First-principles data

Sn₂YLuBaSe (space group Pmmn) by r²SCAN+rVV10 -> E_f -1.27 eV atom⁻¹
KBeN (space group Cmce), (100) surface by DFT (r2SCAN) -> surface energy γ 0.15 J m⁻²
double perovskite MnNiSm₂O₆, element: O by r²SCAN+U -> formation energy of a surface O vacancy 2.29 eV
HgW4S8 (space group R-3m) by DFT (r2SCAN) -> B_0 42 GPa
NASICON-type sodium zirconium arsenate by DFT (r2SCAN) -> B_0 83 GPa
Mg12Ga14Sn2Se21S14 (space group P-3) by HSE06+D3 -> volume 21.6 A^3/atom
ordered InAlTe₀.₅S₂.₅ (space group P3₁) by hybrid DFT (HSE06) -> calculated lowest direct bandgap 2.78 eV, calculated SOC-corrected band gap 2.65 eV, density 3.69 g/cc, formation energy with respect to competing phases 44 meV atom⁻¹
Cu₁₂Si (space group Im3̄), (321) surface plane by DFT (r2SCAN) -> surface energy γ 1.67 J m⁻²
Ga₇Sc₂₃Pd₂O₄₈ (space group P1) by hybrid DFT (HSE06) -> density 4.56 g/cc
Lu2Hf2O7 (space group C2/m), (021) surface by DFT (r2SCAN) -> surface energy γ 1.26 J m⁻²
LaNiSi (space group P213), (210) surface, no spin by DFT (r2SCAN) -> surface energy γ 1.30 J m⁻²
Ni₅MgGe₃ (space group P6₃/mcm) by DFT (r2SCAN) -> E_f -0.17 eV atom⁻¹